Calculated properties

Compound, Space group, System, Method, Remark, Result
the reaction CH3C(CH2)N* → CH3C(CH)N* + H* on Co(0001), -, -, optB88-vdW//rev-vdW-DF2, the same calculation in rev-vdW-DF2 missed its lab check, activation energy from the adsorbed reactant 0.53 eV
reaction 11/2 AlH3(N(CH3)3)(g) + TaCl5(g) → Al3Ta(s) + 5/2 AlHCl2(g) + 11/2 N(CH3)3(g) + 7 H2(g), -, -, CCSD(T) with measured sublimation enthalpies and rev-vdW-DF2's formation energy of the solid, -, heat of reaction at 298 K (ΔH) -1.56 eV
SiH2Cl adsorbed on the Mo (111) facet, -, -, rev-vdW-DF2, -, total net Bader charge summed over the adsorbate atoms -0.85 e; Δφ on adsorption at 1.2 nm² per adsorbate 0.22 eV; maximum harmonic vibrational wavenumber of the adsorbate 1430 cm-1
gas-phase reaction PbF4 → PbF3 + F, -, -, r2SCAN-D4//PBE0-D3(BJ), -, reaction enthalpy for bond cleavage at 298 K 291.2 kJ mol⁻¹
melt-quenched amorphous InGaZnO4 (quench rate 270 K/ps), -, "O atom (bonded to 1 In and 2 Ga; 3.02 Å from the defect) at interstitial H (charge +1; as a hydroxyl; nearest metals Zn at 2.6 Å, Ga at 2.7 Å, In at 2.7 Å, Zn at 2.7 Å and Zn at 2.8 Å)", DFT-r2SCAN, "not checked against measurements; a learned potential made the glass; without the cell's charged background, about 0.2 eV higher per unit of positive charge; with the core hole its sign may differ", initial-state contribution to the O 1s binding energy shift from the average over O atoms in the defect-free film 0.56 eV; defect-induced initial-state shift in the O 1s binding energy of the same atom 0.15 eV
amorphous gallium-zinc oxide (1:1 Ga:Zn), -, "Zn atom (neighbours O at 1.97, 2.00, 2.09, 2.10 and 2.12 Å; nearest metal Ga at 2.88 Å; 4.78 Å from the defect) at an O vacancy (charge +1; the missing O was bonded to 2 Ga and 1 Zn; nearest metals Ga at 1.9 Å, Zn at 2.2 Å, Ga at 2.9 Å, Ga at 3.0 Å and Ga at 3.6 Å)", DFT-r2SCAN, a learned potential made the glass; this form is never the stable one in HSE06, l = 0 component of the spin population in the atom's PAW augmentation sphere 0.002 electrons; np↑ − np↓ within the atomic PAW sphere 0.002 electrons; d component of the site-projected spin magnetisation (PAW sphere) 0.010 electrons
unsupported 8-cation-layer HfO2 (110) slab cleaved from the monoclinic P21/c phase, -, with 1 H2O taken up on each face per 38 Å² cell, r2SCAN on r2SCAN+rVV10 geometries, not checked against measurements; sensitive to the arrangement of H, abs(E_vac(top face) − E_vac(bottom face)) 0.00 eV
amorphous In-Ga-Zn oxide (In:Ga:Zn = 3:1:1), -, "O atom (bonded to 3 In; 2.97 Å from the defect) at an O vacancy (charge +2; the missing O was bonded to 2 In, 1 Ga and 1 Zn; nearest metals Zn at 2.1 Å, In at 2.5 Å, In at 2.5 Å, Ga at 2.7 Å and In at 3.5 Å)", DFT-r2SCAN, such values missed their lab check; a learned potential made the glass; includes a lasting rearrangement of the glass, ¹⁷O QCC (C_Q) 4.86 MHz; quadrupolar asymmetry parameter ηQ 0.43
"HfO2:La (Pca2₁, 18.8% cation-site substitution, 4.69% of O sites vacant for charge balance)", -, "stress-free, one quasi-random Hf26La6O61 cell, single domain, axis 1 the long one and 3 along the polarization as counted from fluorite", r2SCAN+rVV10, the polar phase is strongly distorted, electronic (clamped-ion) part of the piezoelectric coefficient e33 0.36 C/m2; ion-relaxation contribution to e33 -1.25 C/m2; unrelaxed-ion elastic constant C33 409 GPa
the reaction SiCl* → Cl* + Si* on Ni-terminated δ-Ni2Si(100) (axes b < a < c), -, -, harmonic transition-state theory on optB88-vdW//rev-vdW-DF2, the same calculation in rev-vdW-DF2 missed its lab check on barriers; the surface itself rearranges; the saddle is mainly another motion than the bond's breaking, "common logarithm of the rate constant of the back reaction in s⁻¹ per site, at 300 °C and unit coverages 8.2"
uncovered W(110) vs. NH2/NH-terminated amorphous Si3N4 (4.3 and 4.3 per nm² respectively), -, "initial uptake of MoCl5 after the inhibitor trimethoxy(phenyl)silane (100 Pa; a full layer wherever it stays), precursor at 10 Pa", transition-state theory on rev-vdW-DF2//r2SCAN+rVV10 (no better than guessing on published processes), "this method missed its lab check on sticking probabilities; first steps on ideal surfaces, not a film's selectivity; one patch of a glass that a learned potential made; the slab has a lower form; this approach missed its lab check on selectivity; uptake on Si3N4 may be too high; uptake on W(110) may be too high", base-10 logarithm of the uptake rate on W(110) relative to Si3N4 at 250 °C 0.0; base-10 logarithm of the uptake rate on W(110) relative to Si3N4 at 400 °C 0.5
the reaction CH3C(N)CH2O* → CH3C(CH2)N* + O* on Cu(111), -, -, r2SCAN+rVV10//rev-vdW-DF2, the same calculation in rev-vdW-DF2 missed its lab check, activation energy from the adsorbed reactant 1.21 eV
adsorbed CH2 on Al/Ni-terminated NiAl(110), -, -, rev-vdW-DF2, -, total net Bader charge summed over the adsorbate atoms -0.95 e; Δφ on adsorption at 0.94 nm² per adsorbate -0.18 eV; maximum harmonic vibrational wavenumber of the adsorbate 2980 cm-1
Ge vacancy near the interface of SiO2 on relaxed Si0.75Ge0.25(001), -, "7.9 Å into the Si0.75Ge0.25 from interface 1, at a site bonded to 1 Ge + 3 Si", TASK, one site in one model; the same calculation in HSE06 missed its lab check, "ε(0/-1) − E_VBM, Si0.75Ge0.25 0.23 eV"
m-zirconia, -, "zirconium self-interstitial, charge +1, spin 1/2, about C1 symmetry, nucleus: Zr with 7 O at 2.06 to 2.33 Å and 1 Zr at 2.57 Å, 2.57 Å from the atom with the most spin", DD-PBE0 on HSE06 geometries, "hardly checked against measurements for such a metal; much of the isotropic part may be the PAW potential's error; the isotropic part is numerically unsure by about 3 MHz; the orbital term is left out, and may be large; the isotropic part lacks core polarization", a_iso(⁹¹Zr) 9.80 MHz
the reactant complex of the gas-phase abstraction Ta((CH3)3CN)(N(CH3)2)3 + H → Ta(CH3C(CH2)(CH3)N)(N(CH3)2)3 + H2, -, doublet, PBE0-D3(BJ)//ωB97X-D3(BJ), not checked against measurements, enthalpy relative to the separated reactants at 298 K -30.3 kJ mol⁻¹
amorphous indium gallium zinc oxide with an atomic ratio of In:Ga:Zn = 3:1:2, -, "O atom (bonded to 2 In and 1 Zn at 1.90 to 2.06 Å), defect-free, quenched sample 3", DFT-r2SCAN, such values missed their lab check; a learned potential made the glass, ¹⁷O QCC (C_Q) 5.88 MHz; quadrupolar asymmetry parameter ηQ 0.26
unsupported (001) nanosheet comprising 6 cationic layers of orthorhombic Pca21-Hf0.5Zr0.5O2, -, "polar axis c, Hf and Zr in alternate planes, with 2 H2O taken up on each face and 1 × (H⁺ taken off on the positive face and H⁺ added on the negative face) per 26 Å² cell", r2SCAN+rVV10, "not checked against measurements; rough, as the bare film leaves this phase", "total adsorption energy E_ads of H2O per cell, referenced to the clean film (negative = exothermic) -6.948 eV"
conversion of adsorbed C2H4 and adsorbed oxygen into adsorbed CH2CH and adsorbed OH on Ru(10-15), -, -, optB88-vdW//rev-vdW-DF2, not checked against measurements, reaction energy at infinite separation of the adsorbed species 0.49 eV
[CaCl(H2O)6]⁺(aq) = [CaCl(OH)(H2O)5](aq) + H⁺(aq), -, -, ωB97M-V/SMD//B3LYP-D4 with no outer waters and a literature proton hydration energy, this method missed its lab check; the method's mean absolute error on like measurements is 4.1 log units, acid ionization constant (pK_a) at 25 °C 14.6; standard Gibbs free energy of reaction at 25 °C 83.1 kJ mol⁻¹
"TiN(111), with a full layer of O in the places of the next N, and H on one O in three", -, "MoCl5 adsorbed on a full inhibitor layer of trimethoxy(propyl)silane (bound by Si(nPr)(OMe)3 + H* → SiC5H13O2* + CH4O; 1.8 per nm²), less one molecule per cell,, 1.62 nm² cell, gas at 10 Pa", transition-state theory on optB88-vdW//r2SCAN+rVV10, "not checked against measurements; each molecule is taken to wait as the bound ion; the adsorbed precursor is ionized, so this holds only at about one per cell; with estimated vibrations", "base-10 logarithm of the equilibrium fractional coverage of the intact adsorbate at 400 °C, without reactions 0.0"
gaseous Zn(tBu)⁻, -, "singlet, anion of: (tert-butyl)zinc", ωB97X-D3(BJ), -, zero-point energy EZP 3.212 eV
Si(100)-2×1 saturated with one NH2 and one H per dimer (NH2 groups aligned on one side of the row), -, "band of the rock of CH3 bonded to Si (the 2nd highest in wavenumber of 3 such; 2 modes per cell) at the reacting site after the step N-H* + SiMe3(NMe2) → N-SiMe3* + HNMe2, 1.2 nm² cell", DFT-PBEsol, "not checked against measurements; the product may have lower forms; rough, from few k-points", in-plane infrared intensity Ix + Iy per cell 60 km/mol
"aqueous conversion of [ZrF(OH)(H2O)6]²⁺ (dodecahedral, singlet) to [ZrF(OH)(H2O)5]²⁺ (pentagonal bipyramidal, singlet)", -, balanced by liquid water, r2SCAN-D4/SMD//B3LYP-D4 with no outer waters, not checked against measurements, standard ΔG at 25 °C -8.6 kJ mol⁻¹
ferroelectric lithium niobate, R3c, chromium at an interstitial site, DD-RSH-CAM, a lower state may be missing; less sure for a partly filled d or f shell; a charge may not be stable; the guest may have taken a host atom's site; this method missed its lab check, charge-state transition level (4+/3+) referenced to the VBM 1.49 eV; charge-state transition level (4+/3+) under the CBM 4.80 eV
Cu2O(100) with 5.6 bridging OH per nm² (a model of copper's native oxide), -, "reaction Ru(cymene)(chd) → Ru(cymene)* + chd (with one of the surface's OH pulled off it and onto the Ru in the product's settled form; Ru(cymene)(chd) = (1,3-cyclohexadiene)(p-cymene)ruthenium), 1.43 nm² cell", optB88-vdW//r2SCAN+rVV10, r2SCAN+rVV10 missed its lab check on barriers; a higher saddle may lie on the way; a lower path may exist; crowded by its periodic images; the saddle may be that of another motion, activation energy Ea referenced to the adsorbed state 2.33 eV
wurtzite AlN co-doped with Zn (12.5% of cation sites) and W (4.17% of cation sites), -, "stress-free, one quasi-random Al40Zn6W2N48 cell, single domain", DFT (LDA), not checked against measurements, elastic stiffness C11 356 GPa; elastic stiffness C12 141 GPa; elastic stiffness C13 115 GPa; elastic stiffness C33 312 GPa; elastic stiffness C44 98 GPa
"ZrO2:Mg (Pca2₁, 3.12% cation-site substitution, 1.56% of O sites vacant for charge balance)", -, "stress-free, one quasi-random Zr31MgO63 cell, single domain, axis 1 the long one and 3 along the polarization as counted from fluorite", DFT-r2SCAN, not checked against measurements, piezoelectric modulus e33 -1.31 C/m2; piezoelectric modulus e31 -1.79 C/m2; piezoelectric modulus e32 -1.84 C/m2; piezoelectric modulus e15 -0.29 C/m2; piezoelectric modulus e24 0.70 C/m2
gaseous TaCl4(NC4H8), -, name: tetrachloro(pyrrolidino)tantalum, binary-encounter-Bethe (BEB) theory on Hartree-Fock orbitals with an ωB97M-V threshold, not checked against measurements; Hartree-Fock's electronic state may differ from DFT's, electron-impact TICS at 70 eV 26.8 Å²; electron-impact TICS at 100 eV 26.1 Å²; electron-impact TICS at 200 eV 20.7 Å²; electron-impact TICS at 500 eV 12.1 Å²; electron-impact TICS at 1000 eV 7.32 Å²
HfN (hafnium nitride), Fm-3m, "vacancy-mediated sodium diffusion, on Hf's site, paired with a vacancy of Hf", PBEsol on r2SCAN geometries, not checked against measurements; activation energies built on it missed their lab check, "migration barrier in all three dimensions 4.28 eV; E_saddle,max (solute hops) − E_min (solute–vacancy pair) 2.55 eV"
"amorphous SiO2 after drying, with 1.4 free OH/nm² and exposed, strained Si centers", -, "C atom (bonded to 3 C) of intact adsorbed benzaldehyde, coverage 0.69 per nm²", HSE06 ΔSCF on r2SCAN+rVV10 geometries, "its lab check passed, but had no case like this; one small patch, and a learned potential made the glass; the surface is metastable, as it has a lower form; at best metastable, as a reacted form is lower", C 1s XPS peak position on a binding-energy scale zeroed at the adsorbate-free surface's vacuum level and calibrated with one measured line 291.69 eV
reaction N2* → 2 N* on Si-terminated C49-TiSi2(021) (axes a < c < b), -, -, RPBE//rev-vdW-DF2, -, "Ea,app (from the gas-phase reactant) 0.58 eV"